According to DFT-r2SCAN, an In atom (with a share of the trapped electrons; neighbours O at 2.05, 2.14 and 2.18 Å; nearest metal In at 2.93 Å; 2.65 Å from the defect) at an O vacancy holding one H (charge -1; as H on metal; the missing O was bonded to 3 In and 1 Ga; nearest metals Ga at 2.0 Å, In at 2.2 Å, In at 2.3 Å, In at 2.7 Å and In at 3.0 Å) in InGaZnO4 (amorphous, low density, 5.53 g/cm³) (remark: a learned potential made the glass; metals trap two of the electrons, and in HSE06 such forms are almost never as stable as charge +1) has a ns(defect) − ns(no defect) within the same atom's sphere of 0.10.